DFT results

[r²SCAN+rVV10] Sn4Sb3 (R-3m): interband imaginary permittivity ε″ at 3 eV = 6.0, interband imaginary permittivity ε″ at 5 eV = 4.6
[DFT (r2SCAN)] Sr3Rh4Si4 (Immm): volume-specific absorption cross-section σ_abs/V of a small sphere in H₂O (400–700 nm) = 22 μm²/μm³, volume-specific absorption cross-section σ_abs/V of a small sphere in H₂O (700–1350 nm) = 4.8 μm²/μm³
[DFT (r2SCAN)] AuIn8Sn2 (C2/m): energy width ΔE of the hyperbolic window = 0.00 eV, average interband contribution to Im(ε) in the 800–2500 nm range = 82
[DFT (r2SCAN)] Sc3Zr2Si3 (P6_3/mcm): lightness in the CIE L*a*b* color space = 75, a* coordinate in CIELAB color space = -4, color parameter b* = 5, CIELAB chroma = 6